Calculated properties

Within r2SCAN-D4//ωB97X-D3(BJ), the gas-phase dissociative electron attachment e⁻ + RhCp(CNMe) → RhCp⁻ + CNMe (CNMe: methyl isocyanide) (remark: not checked against measurements; a ground state's spin is unsure) is found to have a thermodynamic threshold (T = 0 K) of 1.49 eV.